DFT results

clean RuAl(110), surface Ru atom (bonded to H, 6 Al and 4 Ru, and to C of the adsorbate; 0.2 Å above the adsorbate-free surface's top heavy atom; one of 2 alike) beside intact adsorbed (benzene)(1,3-cyclohexadiene)ruthenium, coverage 1.00 per nm² / r2SCAN+rVV10 (remark: partly dissociated, with a bond stretched by over 18%; at best metastable, as a reacted form is lower) / bonded Ru–H distance 1.88 Å / shortest Ru–Al bond length 2.57 Å / maximum bond distance r_max(Ru–Al) 2.70 Å / min. Ru-Ru bond distance 2.85 Å / d_max(Ru–Ru) 3.12 Å / r(Ru_surf–C_ads) 2.38 Å
bare Ru(0001), surface Ru atom (bonded to H and 9 Ru, and to C of the adsorbate; 0.1 Å above the adsorbate-free surface's top heavy atom; one of 2 alike) beside the adsorbed product of the step Me* → CH2* + H* (earlier: Me is adsorbed alone), coverage 0.99 per nm² / r2SCAN+rVV10 (remark: the product may have lower forms) / bonded Ru–H distance 1.84 Å / min. Ru-Ru bond distance 2.62 Å / d_max(Ru–Ru) 2.80 Å / r(Ru_surf–C_ads) 2.06 Å